When the gas-phase reaction B(OEt)3 + HF → BF(OEt)2 + EtOH is calculated with ωB97M-V//PBE0-D3(BJ) (remark: not checked against measurements), the enthalpy of reaction at 298 K is -11.1 kJ/mol, the ΔG<sub>rxn</sub> at 298 K and 1 bar is -25 kJ/mol, the ΔG<sub>rxn</sub> at 500 K and 1 bar is -36 kJ/mol and the ΔG<sub>rxn</sub> at 700 K and 1 bar is -46 kJ/mol.